DFT results

- hydroxylated wurtzite ZnO(0001) (5.6 bridging OH/nm²), surface Zn atom (bonded to 5 O; 1.1 Å below the adsorbate-free surface's top heavy atom; one of 2 alike) beside intact adsorbed SiMe3(NMe2), surface coverage 0.92 nm⁻²: HSE06 ΔSCF on r²SCAN+rVV10 geometries (remark: its lab check passed, but had no case like this; the slab has an unscreened polarization field; the slab's own field lowers the top's lines by roughly 0.2 eV against the substrate's; its calibration, in a metal, may not carry over; a bond of the surface opens) E<sub>B</sub>(Zn 2p3/2) (adsorbate-free surface E<sub>vac</sub> = 0, calibrated to one experimental line) 1024.28 eV